DFT results

According to r²SCAN+rVV10, the reaction Hf(NMe2)4 → Hf(NMe2)3* + NMe2* (Hf(NMe2)4 = tetrakis(dimethylamido)hafnium) on bare Pt(111) (1.07 nm² cell) (remark: crowded by its periodic images; its electronic state is in doubt) has a transition-state Bader charge of the reacting Pt atom of -0.39 e, a transition-state Bader charge of the reacting Hf atom of 2.31 e and a transition-state Bader charge of the reacting N atom of -0.97 e.